Computed values

Calculations on the (104) surface of Ti5Ir3 (space group P4/mmm) with r2SCAN meta-GGA yield a surface energy of 2.14 J/m².